Computed values

We ran r2SCAN on cubic MgNiIrGa (space group F4̄3m) and found that its shear modulus G is 54.2 GPa, its Young's modulus E is 147 GPa, its Poisson ratio is 0.35, its crystallographic density Dx is 10.7 g/cm3, its bulk modulus under hydrostatic loading is 168 GPa and its universal anisotropy index (5G_V/GR + KV/KR − 6) is 3.8.